Simulation summary

According to GLLB-SC, SnGeSi₄N₈ (Pm, monoclinic) has a calculated band-gap energy of 4.46 eV.

At the LDA level, a sheet of Ga2TeSe shows a calculated band-gap energy of 1.14 eV.

According to LAK, CdHgTe₂ (R3m, rhombohedral) (+4.5% [0001] uniaxial strain) has a calculated band-gap energy of 0.19 eV.

At the LDA level, TiCr₃O₆ (R3, rhombohedral) (shear strain of +3% between the [1-100] and [0001] directions) shows a calculated band-gap energy of 0.00 eV.

At the PBE level, Ti3Nb3Al2C4 (P-3m1) (-1% biaxial strain in the (0001) plane) shows a calculated band-gap energy of 0.00 eV.

According to PBEsol0, Li₂FeO₃ (Cmc2₁, orthorhombic) (-1% (100) biaxial strain) (remark: doubtful: the step to a band edge, which was taken from another method's bands, may not hold here) has a calculated band-gap energy of 2.90 eV.

At the HSE06+D3(BJ)-ATM level, La₂ScTiO₆ (I4/m, tetragonal) shows a calculated band-gap energy of 0.00 eV.

According to PBEsol, SnSiO₄ (P2, monoclinic) (-1% [010] uniaxial strain) has a calculated band-gap energy of 2.15 eV.

At the HSE06 level, PbMgS₂ (I4/mcm, tetragonal) shows a calculated band-gap energy of 0.45 eV.

According to HSE06@PBE, GaAlAs2 (P3m1) (+2% biaxial strain in the (0001) plane) has a calculated band-gap energy of 1.09 eV.

At the revTPSS level, 4H-SiC (P63mc (form 1) before relaxation) shows a calculated band-gap energy of 2.08 eV. When it is measured, the band gap is 3.26 eV (4H, below 5 K).

According to PBE+D3, Li2Ca2Mg2O5 (P-3m1) (on the lattice of Li2Sr2Mg2O5) has a calculated band-gap energy of 3.60 eV.